Calculated properties

| compound | theory | remark | shortest distance to an Rh atom at the transition state of the lowest-barrier hop [Å] | perpendicular height at the transition state for the most favourable hop, referenced to the clean surface's highest atom [Å] | net atomic charge from Bader analysis at the saddle of the easiest hop [e] | magnitude of the adatom's Hirshfeld magnetic moment (spin only) at the easiest hop's transition state [μB] |
|---|---|---|---|---|---|---|
| In/Rh(100) (single adatom) | r²SCAN+rVV10 | the program warned about an electronic state | 2.63 | 2.25 | 0.47 | 0.00 |